DFT results

Crystal  Symmetry  System  Method  Remark  Transverse ordinary magnetoresistance Δρ/ρ_0 (three-axis mean, B × mean free path = 100 T·nm) [%]  Transverse ordinary magnetoresistance Δρ/ρ_0 (three-axis mean, B × mean free path = 1000 T·nm) [%]  Orbital LMR at B × MFP = 100 T nm (mean of three axes) [%]  Orbital LMR at B × MFP = 1000 T nm (mean of three axes) [%]
orthorhombic Ni3Sn  Pmmn  relaxed using the r2SCAN functional, a the shortest axis and b the longest  PBEsol + Boltzmann transport with a constant mean free path  not checked against measurements  1.2  29  0.89  18
La3Ni4Ga2  C2/m  r2SCAN structure, axes b < c < a  r²SCAN with spin–orbit coupling + Boltzmann transport with a constant mean free path  not checked against measurements  2.7  69  1.4  29